DFT results

HSE06 on r²SCAN geometries gives a Ga atom (bonded to 4 O at 1.81 to 1.86 Å) (the higher in coupling of 2 such) in low-density a-InGaZnO4 (ρ = 5.24 g/cm³) (sample 8, generated by quenching, no defect introduced) (remark: such values missed their lab check; a learned potential made the glass) a C_Q(⁷¹Ga) of 18.9 MHz.